{"formula": "FeB-type thorium monosilicide", "xc": "DFT (r2SCAN)", "N(EF) with SOC [per eV per atom]": 0.51}